{"formula": "SrZnRhSn2(100) surface", "sg": "#129", "case": "9.1 Å thick film", "xc": "DFT (r2SCAN)", "calculated band gap [eV]": 0.00}
{"formula": "NiAgCu2(100) surface", "sg": "#139", "case": "5.6 Å thick film", "xc": "HISS", "remark": "doubtful: it includes the strain energy of another functional's geometry", "surface formation energy [J/m2]": 1.38}
{"formula": "BaGa(11-20) surface", "sg": "#194", "case": "8.4 Å thick film", "xc": "DFT (r2SCAN)", "work function Φ [eV]": 2.83}
{"formula": "MnFe3PtPd(110) surface", "sg": "#25", "case": "6.4 Å thick film", "xc": "hybrid DFT (HSE06)", "work function Φ [eV]": 4.47}
{"formula": "InSnBi(11-20) surface", "sg": "#156", "case": "5.1 Å thick film", "xc": "SevenNet-l3i5 (machine-learned potential)", "surface formation energy [J/m2]": 0.23}
{"formula": "VB3(11-20) surface", "sg": "#166", "case": "5.8 Å thick film", "xc": "DFT (LDA)", "D(E) averaged from about 0.2 eV below to about 0.2 eV above E_F [states/eV per atom]": 0.338}
{"formula": "Ti2Rh", "sg": "I4/mmm", "case": "Si substituting for Ti, 1 in 18", "xc": "SOGGA", "D(E) averaged from about 0.4 eV below to about 0.4 eV above E_F [states/eV per atom]": 0.643}
{"formula": "RhGe4", "sg": "P3121", "case": "(10-10) surface, 3.6 Å film", "xc": "WC", "D(E) averaged from about 0.2 eV below to about 0.2 eV above E_F [states/eV per atom]": 0.456}
{"formula": "Ge5Te6", "sg": "C2/m", "case": "(110) surface, 17.5 Å film", "xc": "r²SCAN+rVV10+SOC", "remark": "doubtful: the cells may differ in a second way, such as a distortion that only some of them made, so their differences needn't come from the stated change", "calculated band gap [eV]": 0.00}
{"formula": "TaO", "sg": "#221", "case": "tantalum-site antimony, 1/12 substitution", "xc": "DFT-PBEsol", "remark": "doubtful: the average over energy may be far from the value at the Fermi level itself, and can even change the other way", "D(E) averaged from about 0.4 eV below to about 0.4 eV above E_F [states/eV per atom]": 0.295}
{"formula": "ScZn2BiO6", "sg": "#146", "case": "neutral scandium antisite on the zinc site (site 1 of 2), relative to the pure elements, supercell of 40 atoms", "xc": "hybrid DFT (HSE06)", "remark": "doubtful: it includes the strain energy of another functional's geometry", "formation energy E_f [eV]": -5.46}
{"formula": "Cd2Hg2ZnSe5(100) surface", "sg": "#119", "case": "6.4 Å thick film", "xc": "DFT (r2SCAN)", "E_vac − E_VBM [eV]": 5.45}
{"formula": "ScInGa2O6", "sg": "#8", "case": "oxygen-site nitrogen (next to 3 Ga), 1/18 substitution", "xc": "DD-r²SCANH", "calculated largest energy gap near the Fermi level [eV]": 4.535, "calculated gap between the highest occupied and lowest unoccupied levels [eV]": 4.535, "net magnetic moment of the simulation cell (spin only) [μ_B]": 1, "highest spin magnetic moment among all atomic sites [μ_B]": 0.760}
{"formula": "In2GaAl3As6", "sg": "P1", "case": "Si substituting for Al (site 2 of 3), 1 in 12", "xc": "PET-OMAD-S (machine-learned potential)", "substitution energy [eV]": 0.91}
{"formula": "MgHg2Te3(010) surface", "sg": "#9", "case": "6.9 Å thick film", "xc": "hybrid DFT (HSE06)", "⟨d_NN⟩ [angstrom]": 2.768, "distance between the top and bottom atomic planes of the slab [angstrom]": 5.005, "shortest nearest-neighbor distance [angstrom]": 2.749}
{"formula": "ferroelectric LiTaO3", "sg": "R3c", "case": "P substituting for O, 1 in 24", "xc": "r²SCAN+D3(BJ)-ATM", "net magnetic moment of the simulation cell (spin only) [μ_B]": 1, "highest spin magnetic moment among all atomic sites [μ_B]": 0.421}
{"formula": "CrMn2Ni", "sg": "#225", "xc": "PBEsol+DMFT", "largest long-lived d-shell local moment in the paramagnetic state [μ_B]": 1.816, "largest instantaneous d-shell magnetic moment [μ_B]": 2.647}
{"formula": "CoMg3Zn5", "sg": "P-62m", "xc": "DFT-PBEsol", "D(E) averaged from about 0.4 eV below to about 0.4 eV above E_F [states/eV per atom]": 0.506, "formation energy referenced to the P-62m phases of CoZn8 and CoMg8 [meV atom⁻¹]": -86.46}
{"formula": "Ba2Au3Sn4Ge", "sg": "#115", "case": "neutral missing gold atom (4-fold site), 30-atom simulation cell", "xc": "DFT-PBEsol", "D(E) averaged from about 0.4 eV below to about 0.4 eV above E_F [states/eV per atom]": 0.408}
{"formula": "Sc3CAs", "sg": "#63", "case": "neutral arsenic self-interstitial, 30-atom simulation cell", "xc": "r²SCAN+SOC", "D(E) averaged from about 0.4 eV below to about 0.4 eV above E_F [states/eV per atom]": 0.598}
{"formula": "Ta4Re3Ir", "sg": "#47", "xc": "DFT (r2SCAN)", "formation energy [eV per atom]": -0.47}
{"formula": "In2Ga4Te5Se", "sg": "Cm", "case": "sheet, 2 layers", "xc": "r²SCAN+D3(BJ)+SOC", "average electron effective mass [m_0]": 0.27}
{"formula": "Zr2NiAsP", "sg": "P63/mmc", "case": "(11-20) surface, 5.7 Å film", "xc": "HSE12", "work function Φ [eV]": 4.03}
{"formula": "Hf2Ta2Se7Te", "sg": "#6", "case": "neutral missing selenium atom (site 3 of 7), 24-atom simulation cell", "xc": "HSE06+D3(BJ)", "D(E) averaged from about 0.4 eV below to about 0.4 eV above E_F [states/eV per atom]": 0.169}
{"formula": "As2O3", "case": "two-dimensional crystal", "xc": "HSE12", "EA [eV]": 1.59}
{"formula": "KRbU2O6", "sg": "Fm-3m", "xc": "DFT (LDA)", "net magnetization [μB/atom]": 0.20}
{"formula": "CoAu2Cu3Sn6", "sg": "#156", "case": "neutral missing copper atom (next to 1 Au, 1 Cu and 6 Sn), relative to the pure elements, supercell of 36 atoms", "xc": "hybrid DFT (HSE06)", "remark": "doubtful: it includes the strain energy of another functional's geometry", "formation energy E_f [eV]": 0.44}
{"formula": "La2Au2Ga", "sg": "P4/mbm", "xc": "DFT (r2SCAN)", "D(E) averaged from about 0.4 eV below to about 0.4 eV above E_F [states/eV per atom]": 0.666}
{"formula": "AlHfNbO6(100) surface", "sg": "#102", "case": "9.3 Å thick film", "xc": "r²SCAN+rVV10", "E_vac − E_VBM [eV]": 7.98}
{"formula": "PrCu2Si2", "sg": "#139", "xc": "DFT (r2SCAN)", "formation energy [eV per atom]": -0.64}
{"formula": "SrRu2SiP", "sg": "I4mm", "case": "(100) surface, 4.1 Å film", "xc": "HSEsol", "work function Φ [eV]": 4.00}
{"formula": "Cu6SnO8", "sg": "#225", "case": "neutral tin antisite on the copper site, 30-atom simulation cell", "xc": "r²SCAN+SOC", "D(E) averaged from about 0.4 eV below to about 0.4 eV above E_F [states/eV per atom]": 0.430}